r²SCAN run on O vacancy decorated with 2 F atoms near the amorphous HfO2/amorphous InGa3Zn2O8 interface, in the amorphous InGa3Zn2O8, 1.4 Å away from interface 1 (remark: one site in one model; includes a wider rearrangement of the stack; not checked against measurements) finished: binding energy (positive if bound) relative to 2 free F atoms (charge 0 before and after) = 9.24 eV
r²SCAN run on an O vacancy with added 2 F near the interface of amorphous SiO2 on amorphous InGaZnO4 (model 2), 1.8 Å into the amorphous SiO2 from interface 2 (remark: one site in one model; not checked against measurements) finished: binding energy (positive if bound) relative to 2 free F atoms (charge 0 before and after) = 10.21 eV, binding energy (positive if bound) relative to 2 free F atoms (Fermi level at the VBM of amorphous InGaZnO4) = 6.28 eV, binding energy (positive if bound) relative to 2 free F atoms (Fermi level at mid-gap of amorphous InGaZnO4) = 7.79 eV, binding energy (positive if bound) relative to 2 free F atoms (Fermi level at the CBM of amorphous InGaZnO4) = 9.30 eV
HISS run on O vacancy decorated with 2 F atoms near the amorphous Al2O3/amorphous InGaZnO4 interface, in the amorphous InGaZnO4, 0.7 Å away from interface 2 (remark: one site in one model; not checked against measurements) finished: binding energy (positive if bound) relative to 2 free F atoms (charge +1 before and after) = 10.30 eV, binding energy (positive if bound) relative to 2 free F atoms (charge 0 before and after) = 10.93 eV
r²SCAN run on O vacancy decorated with 2 F atoms near the amorphous Al2O3/amorphous InGaZn4O7 interface, in the amorphous Al2O3, 0.4 Å away from interface 2 (remark: one site in one model; not checked against measurements) finished: binding energy (positive if bound) relative to 2 free F atoms (charge 0 before and after) = 11.13 eV
HISS run on O vacancy with added 2 F near the interface of SiO2 on Si(001) (model 2), in the amorphous SiO2, 0.2 Å away from interface 1 (remark: one site in one model; not checked against measurements) finished: binding energy (positive if bound) relative to 2 free F atoms (charge 0 before and after) = 10.60 eV, binding energy (positive if bound) relative to 2 free F atoms (Fermi level at the VBM of Si) = 10.60 eV, binding energy (positive if bound) relative to 2 free F atoms (Fermi level at mid-gap of Si) = 10.60 eV, binding energy (positive if bound) relative to 2 free F atoms (Fermi level at the CBM of Si) = 10.60 eV
HSE run on O vacancy decorated with 2 F atoms near the amorphous HfO2/amorphous InGaZn4O7 interface, in the amorphous HfO2, 0.2 Å away from interface 1 (remark: one site in one model; the defect moves or rebonds away from this site; a lower structure may be missing; not checked against measurements) finished: binding energy (positive if bound) relative to 2 free F atoms (Fermi level at the VBM of amorphous InGaZn4O7) = 2.22 eV, binding energy (positive if bound) relative to 2 free F atoms (Fermi level at mid-gap of amorphous InGaZn4O7) = 4.69 eV, binding energy (positive if bound) relative to 2 free F atoms (Fermi level at the CBM of amorphous InGaZn4O7) = 7.16 eV
HSE run on O vacancy decorated with 2 F atoms near the amorphous Al2O3/amorphous In3GaZn2O8 interface, in the amorphous In3GaZn2O8, 0.6 Å away from interface 2 (remark: one site in one model; a lower structure may be missing; not checked against measurements) finished: binding energy (positive if bound) relative to 2 free F atoms (Fermi level at the VBM of amorphous In3GaZn2O8) = 5.08 eV, binding energy (positive if bound) relative to 2 free F atoms (Fermi level at mid-gap of amorphous In3GaZn2O8) = 7.34 eV, binding energy (positive if bound) relative to 2 free F atoms (Fermi level at the CBM of amorphous In3GaZn2O8) = 9.60 eV
HISS run on O vacancy decorated with 2 F atoms near the amorphous HfO2/amorphous In3GaZn2O8 interface, in the amorphous In3GaZn2O8, 6.4 Å away from interface 1 (remark: one site in one model; not checked against measurements) finished: binding energy (positive if bound) relative to 2 free F atoms (charge 0 before and after) = 8.84 eV
HSE run on O vacancy decorated with 2 F atoms near the amorphous HfO2/amorphous In2O3 interface, in the amorphous In2O3, 6.5 Å away from interface 1 (remark: one site in one model; a lower structure may be missing; not checked against measurements) finished: binding energy (positive if bound) relative to 2 free F atoms (Fermi level at the VBM of amorphous In2O3) = 5.49 eV, binding energy (positive if bound) relative to 2 free F atoms (Fermi level at mid-gap of amorphous In2O3) = 6.52 eV, binding energy (positive if bound) relative to 2 free F atoms (Fermi level at the CBM of amorphous In2O3) = 8.55 eV
HISS run on an O vacancy with added 2 F near the interface of orthorhombic Hf0.5Zr0.5O2(100) on amorphous SiO2, 0.3 Å into the orthorhombic Hf0.5Zr0.5O2 from interface 1 (remark: one site in one model; not checked against measurements) finished: binding energy (positive if bound) relative to 2 free F atoms (charge +1 before and after) = 8.70 eV, binding energy (positive if bound) relative to 2 free F atoms (charge 0 before and after) = 10.84 eV, binding energy (positive if bound) relative to 2 free F atoms (Fermi level at the CBM of orthorhombic Hf0.5Zr0.5O2) = 9.46 eV
HSE run on O vacancy decorated with 2 F atoms close to the a-Al2O3/bixbyite-In2O3(001) interface, in the amorphous Al2O3, 5.2 Å away from interface 1 (remark: one site in one model; the defect moves or rebonds away from this site; not checked against measurements) finished: binding energy (positive if bound) relative to 2 free F atoms (Fermi level at the CBM of bixbyite In2O3) = 10.20 eV
HSE run on O vacancy decorated with 2 F atoms near the amorphous Al2O3/amorphous SiO2 interface, in the amorphous Al2O3, 0.6 Å away from interface 1 (remark: one site in one model; not checked against measurements) finished: binding energy (positive if bound) relative to 2 free F atoms (charge 0 before and after) = 10.30 eV, binding energy (positive if bound) relative to 2 free F atoms (Fermi level at mid-gap of amorphous Al2O3) = 10.30 eV, binding energy (positive if bound) relative to 2 free F atoms (Fermi level at the CBM of amorphous Al2O3) = 10.30 eV